Simulation summary

[RPBE] F at a (10-13)[1-210] STGB in hcp Ru, solute coverage of 1.5 nm⁻² (remark: the same calculation in r2SCAN missed its lab check): minimum segregation energy over all sites, relative to the most stable bulk Ru site (negative if bound) = -1.46 eV
[transition-state theory on rev-vdW-DF2//r2SCAN+rVV10] α-quartz SiO2(10-10) hydroxylated with 7.6 vicinal silanols per square nanometre, reaction O-H* + InMe3 → O-InMe2* + CH4 (first ligand exchange), surface cell area 1.31 nm² (remark: r2SCAN+rVV10 missed its lab check on barriers): base-10 logarithm of the per-site rate (s⁻¹, per free site) of barrier crossing from the gas at 1 Torr and 100 °C = 4.0, base-10 logarithm of the per-site rate (s⁻¹, per free site) of barrier crossing from the gas at 1 Torr and 200 °C = 3.0, base-10 logarithm of the per-site rate (s⁻¹, per free site) of barrier crossing from the gas at 1 Torr and 300 °C = 2.4, base-10 logarithm of the per-site rate (s⁻¹, per free site) of barrier crossing from the gas at 1 Torr and 400 °C = 2.0, log10 of the rate constant in s⁻¹ from the adsorbed state at 100 °C = 9.6, log10 of the rate constant in s⁻¹ from the adsorbed state at 200 °C = 10.1
[HSE06 on r2SCAN geometries] amorphous 1:4:1 indium-gallium-zinc oxide, O atom (bonded to 1 In and 2 Ga; 3.63 Å from the defect) at an O vacancy holding one H (charge -1; as H on metal; the missing O was bonded to 1 In and 3 Ga; nearest metals Ga at 1.8 Å, Ga at 2.0 Å, In at 2.5 Å, Ga at 2.5 Å and Ga at 3.1 Å) (remark: such values missed their lab check; a learned potential made the glass; metals trap two of the electrons, and in HSE06 such forms are almost never as stable as charge +1): ¹⁷O QCC (C_Q) = -5.95 MHz
[optB88-vdW on rev-vdW-DF2 geometries] adsorbate-free Al(111) surface, ordered monolayer of the carboxylic acid C11H5F17O2 (R-COOH → RCOO* + ½ H2, R = 1H,1H,2H,2H-perfluorodecyl) (remark: not checked against measurements; a thicker slab binds a little more weakly; a small difference, which magnifies errors): reaction energy per additional molecule as coverage goes from 2.42 to 2.90 nm⁻² (negative if favourable) = -3.9 eV, reaction energy per additional molecule as coverage goes from 2.90 to 3.63 nm⁻² (negative if favourable) = -3.0 eV
[rev-vdW-DF2] decomposition of Si3H8* to SiH3SiHSiH3* + H* over silicon-terminated tetragonal WSi2(112) with preadsorbed oxygen (12.9 atoms/nm²), 1.24 nm² surface supercell (remark: this method missed its lab check on clean surfaces' barriers; the surface itself rearranges; may include a further rebuilding of the surface; it binds differently on the clean surface): ΔΔE_TS (covered − clean, each vs. gas phase) = 0.66 eV
[r2SCAN+rVV10] Cl-covered Si(001)-2×1, band of the symmetric Si-Cl stretch of Cl bonded to Si (mixed with the Ge-Si stretch of Si bonded to three Cl and Ge; one mode per cell) at the reacting site after the step SiCl2(g) + Cl* → SiCl3* (at a surface Ge atom next to Si), 2.4 nm² cell (remark: not checked against measurements; the product may have lower forms): absolute IR intensity A per cell (E-field perpendicular to the surface) = 20 km/mol
[rev-vdW-DF2] uncoated rutile-phase GeO2(110), ordered monolayer of the thiol C8H18S (R-SH → RS* + H*, R = octyl, H* on a surface anion), surface density 4.2 molecules per nm², 3 in each cell (remark: sensitive to the slab's thickness; not every molecule is bonded to the surface; protons moved, so the layer isn't quite the equation's product): number of gauche dihedrals in the tail chains = 0 per cell, average number of bonds between adsorbate and surface, N_b = 0.67 per molecule, mean d(S_mol–Ge_surf) = 2.30 angstrom
[ωB97M-V/C-PCM//B3LYP-D4] HF-mediated W–O bond scission in the WO3 model cluster WO2(OH)-OWO2OH in water, no extra explicit H2O, [etchant] = 1 M, pathway where the new group coordinates to the metal first (remark: this method missed its lab check; includes the metal's uptake of water; the metal may hold too few waters; forms with a further bridge, which can be much lower, were left out): relative Gibbs energy of the pre-reactive complex (25 °C, separated reactants as zero) = 19.3 kJ mol⁻¹, ΔG‡(TS1) vs. separated reactants (W–F formation + H transfer, 25 °C) = 16.5 kJ mol⁻¹, relative Gibbs energy ΔG of the intermediate (bond uncleaved, incoming non-water group bound to the metal, 25 °C, separated reactants as zero) = -40.2 kJ mol⁻¹, Gibbs free energy of TS2 (W–O bond cleavage) relative to the separated reactants at 25 °C = 10.9 kJ mol⁻¹, ΔG(separated reactants → product complex) at 25 °C = 8.4 kJ mol⁻¹
[HISS] diamond-cubic germanium in Fd-3m, No. 227, P-vacancy complex, spin-polarized, total moment 0 μB at charge state -1 and 1 μB at charge state -2 (remark: the spin is unsure; this method missed its lab check): transition level ε(-/2-) measured from the VBM = 0.56 eV, transition level ε(-/2-) measured down from the CBM = 0.50 eV
[r2SCAN molecular dynamics] reconstructed m-HfO2(001) (initially bare) with 2.8 per nm² of O→2 Cl substitutions, recoil ejection of Cl from the surface, 7.568 eV Cl recoil perpendicular to and away from the surface, site 2.26 Å below the outermost atom, 3 Cl–Hf surface bonds, cell area 1.06 nm², 0 K, one run: rise in potential energy 8.37 fs into the simulation = 0.35 eV, rise in potential energy 17.2 fs into the simulation = 1.23 eV, rise in potential energy 25.15 fs into the simulation = 2.15 eV, rise in potential energy 35.73 fs into the simulation = 3.09 eV, rise in potential energy 47.66 fs into the simulation = 3.72 eV, rise in potential energy 58.66 fs into the simulation = 4.15 eV
[ωB97M-V//ωB97X-D3(BJ)] gas-phase ion-pair formation e⁻ + Sb(OH)(OiPr)2 → Sb(OH)(OiPr)⁻ + OiPr⁺ (rearranged) + e⁻ (remark: not checked against measurements): thermodynamic threshold energy at 0 K = 7.73 eV
[rev-vdW-DF2] N absorbed interstitially just beneath the NiSi(010) surface with Ni/Si termination, in the b < a < c setting, the most weakly bound of 6 N adatoms per cell (10.4 nm⁻²), in its most stable site 2.15 to 4.3 Å beneath the surface, the others remaining adsorbed: maximum displacement d_max of any host atom in response to all N in the supercell = 1.11 angstrom, energy cost of the host-lattice distortion caused by all N atoms in the cell together = 4.30 eV
[r²SCAN] diffusion of the interstitial B along the Σ3 (112)[1-10] symmetric tilt grain boundary in CsCl-type RuAl (remark: not checked against measurements): ΔE_seg (reference: same defect in bulk RuAl, negative = segregation favored) = -1.34 eV
[optB86b-vdW on r2SCAN geometries] ScAl in Pm-3m, No. 221, solute Ga atoms, element-rich limits at μ_i = μ_i(pure element) or where a vacancy formation energy reaches zero, other compounds neglected (remark: the same calculation in r2SCAN missed its lab check; this route is in doubt): activation energy for Sc-vacancy-mediated diffusion at equilibrium under Sc-rich conditions, referenced to the most stable site = 4.35 eV, activation energy for Al-vacancy-mediated diffusion at equilibrium under Sc-rich conditions, referenced to the most stable site = 2.91 eV, activation energy for Sc-vacancy-mediated diffusion at equilibrium under Al-rich conditions, referenced to the most stable site = 1.50 eV, activation energy for Al-vacancy-mediated diffusion at equilibrium under Al-rich conditions, referenced to the most stable site = 3.86 eV
[GGA-PBEsol] anatase TiO2 co-doped with 1 Pb and 2 Ta on Ti sites per 16 formula units, minimum-energy configuration among those examined, symmetry P1, at zero applied stress (remark: not checked against measurements): calculated electronic band gap = 1.10 eV
[GGA-PBEsol] gallium arsenide in F-43m, No. 216, ordered alloy with Mn substituting for 1 of 8 Ga atoms, F-43m Ga7MnAs8 cell, zero net charge, (111)[11-2] shear deformation with all other strains free to relax: shear stress based on instantaneous area at a shear strain γ of 21% = 3.83 GPa, shear stress based on instantaneous area at a shear strain γ of 24.5% = 4.08 GPa, shear stress based on instantaneous area at a shear strain γ of 28% = 4.14 GPa, shear stress based on instantaneous area at a shear strain γ of 28.9% = 4.12 GPa, shear stress based on instantaneous area at a shear strain γ of 29.8% = 3.96 GPa, shear stress based on instantaneous area at a shear strain γ of 31.5% = 3.27 GPa
[ωB97M-V/SMD//B3LYP-D4] aqueous-phase H2O2 oxidation of the Ge-Ge bond in a Ge(SiH3)2(OH)-GeH3 cluster representing SiGe, one-step oxidation, [etchant] = 1 M, 3 extra explicit H2O (remark: this method missed its lab check; the change with temperature is unreliable; ωB97M-V's barriers for Ge and SiGe are far above those from measured etch rates): base-10 logarithm of the per-bond Eyring rate in s⁻¹ at 80 °C and an etchant concentration of 1 mol L⁻¹ = -10.9
[RPBE//r2SCAN+rVV10] Cu2O(111) at zero adsorbate coverage, reaction Cu* + HCl(g) + 2 CO(g) → Cu vacancy holding 1 H + CuCl(CO)2(g) at a top Cu atom (originally bonded to 1 O), surface unit cell of 1.24 nm² (remark: not checked against measurements; its electronic state is in doubt): net reaction energy per atom removed = -1.42 eV
[optB86b-vdW] a parallel bilayer of MoS2 sliding from AbA BcB to AbA CaC stacking, under a vertical pressure of 2 GPa, sites lettered from the bottom, anions in capitals (remark: not checked against measurements; this method probably binds layers somewhat too strongly): interlayer sliding barrier = 27.33 meV per unit cell, sliding barrier per area ΔE/A = 3.158 meV/Å^2
[transition-state theory with Eckart tunneling on ωB97M-V//ωB97X-D3(BJ)] gas-phase reaction Hf(CH3O)(MeCp)2(CH3) + HOSiH2OSiH2OH → Hf(OSiH2OSiH2OH)(CH3O)(MeCp)(CH3) + MeCpH, path: direct proton transfer from the second OH; second reactant: a molecular model of a pair of neighbouring silanols; surface modeled: silica; MeCpH: 1-methylcyclopentadiene (remark: not checked against measurements; part of the path wasn't followed, so the barrier may be higher): log10(k_∞/k_coll) at 100 °C = -11.8, log10(k_∞/k_coll) at 200 °C = -11.1, log10(k_∞/k_coll) at 300 °C = -10.5, log10(k_∞/k_coll) at 400 °C = -10.1
[PBEsol on r2SCAN geometries] interstitial Mo atom in normal-density a-SiO2 generated by bond switching, E_F = E_g/2 above the VBM (remark: not checked against measurements; the glass is a bond-switching model): energetically favored charge state = 1 e
[rev-vdW-DF2] saddle-point geometry for S migrating into the stepped Rh(211) surface, θ_S = 1.4 atoms/nm², between the lowest surface minimum and the lowest subsurface minimum at depth ≤ 2.15 Å (remark: the saddle leads to a state with a displaced host atom): S height above the topmost atoms of the clean surface = -1.09 angstrom, distance from the sulfur atom to its nearest rhodium neighbor = 2.13 angstrom, q_Bader(S) = -0.23 e
[r2SCAN on r2SCAN+rVV10 geometries] GaN(10-10) (clean surface), reacted Si2Cl6 (split into Cl4Si2 (on Ga and N) and 2 × Cl (on Ga)), at a coverage of 1.01/nm² (remark: other products may be lower): vacuum-level shift upon adsorption (vs. the adsorbate-free surface) = 0.26 eV
[r2SCAN+rVV10//rev-vdW-DF2] SiH4(ads) → SiH3(ads) + H(ads) on Si-terminated IrSi(011), axes b < a < c, at an Cl precoverage of 8.9 nm⁻², 1.57 nm² surface supercell (remark: the same calculation in rev-vdW-DF2 missed its lab check on clean surfaces' barriers): activation energy (E_a) relative to the adsorbed reactant state = 0.22 eV, E_a,rev (from separately adsorbed products) = 2.31 eV
[r2SCAN+rVV10] Hf0.5Zr0.5O2, tetragonal, S.G. P42/nmc, cation sites 6.25% Ge and 6.25% Ce, σ = 0, single SQS configuration, Hf14Zr14Ge2Ce2O64: effective coordination of Ce atoms = 7.8, d_mean(Ce), bond length = 2.304 angstrom, effective coordination of O atoms = 3.2, d_mean(O), bond length = 2.112 angstrom
[CCSD(T)//ωB97X-D3(BJ)] gaseous BMe2(CH2Ph), name: (benzyl)dimethylborane: vertical ionisation energy (VIE) = 8.67 eV, adiabatic ionization energy (AIE) = 8.38 eV
[ωB97M-V with measured sublimation enthalpies and rev-vdW-DF2's formation energy of the solid] reaction Ni(iPr-amd)2(g) + 1/2 [AlCl3]2(g) + 1/2 H2(g) → NiAl(s) + 2 CH3CH(CH3)NC(CH3)NC(CH3)CH3(g) + 3 HCl(g), iPr-amd: N,N'-diisopropylacetamidinate (remark: this method missed its lab check): reaction enthalpy at 298 K = 3.10 eV
[LC-ωPBE-D3(BJ)/SMD//B3LYP-D4 with no outer waters] aqueous conversion of [WO2(C6H4NO2)(OH)2]⁻ (distorted octahedral, singlet, ligand bound by 1 carboxyl O and 1 ring N) to [WO3(C6H4NO2)]⁻ (trigonal bipyramidal, singlet, ligand bound by 1 carboxyl O and 1 ring N), balanced by liquid water; ligand, in any protonation state: picolinate (remark: not checked against measurements): standard free energy change ΔG° at 25 °C = 14.2 kJ mol⁻¹
[rev-vdW-DF2] the reaction Hf(NH2)(HF)F* → Hf(NH2)F* + HF* on Hf/N-terminated HfN(100) (remark: this method missed its lab check; freeing the products takes more than this barrier; a reactant or product has no intact minimum): activation energy (E_a) relative to the adsorbed reactant state = 0.23 eV
[LAK on r2SCAN geometries] amorphous In-Ga-Zn oxide (In:Ga:Zn = 2:1:3), O atom (bonded to 2 In and 1 Zn; 3.79 Å from the defect) at two interstitial H from a split H2 (charge 0; as one H on metal and a hydroxyl; the metals nearest to either H are Zn at 1.7 Å, Zn at 1.8 Å, Zn at 2.2 Å, In at 2.6 Å and In at 2.8 Å) (remark: such values missed their lab check; a learned potential made the glass; the sign means little, as η is near 1): ¹⁷O QCC (C_Q) = 4.27 MHz
[r2SCAN on r2SCAN+rVV10 geometries] pristine β-Si3N4(0001), surface N atom (bonded to 2 Si, and to C of the adsorbate; 0.3 Å below the adsorbate-free surface's top heavy atom) beside reacted CHF3 (split into CHF (on N) and 2 × F (on Si)), at a coverage of 0.67/nm² (remark: the surface is metastable, as it has a lower form; other products may be lower; less sure, as electrons probably drifted into a level that the hole pulls down): atoms-in-molecules (AIM) charge on N with the core vacancy present and its charge counted = -1.43 e
[LAK on r2SCAN geometries] SiGe (F-43m) with S on 1.56% of the Si sites (3.7×10²⁰ cm⁻³), ordered alloy, periodic array of neutral dopants, at the undoped r2SCAN lattice, site symmetry -43m, no spin-orbit coupling (remark: not checked against measurements): calculated band gap of the pristine host = 1.111 eV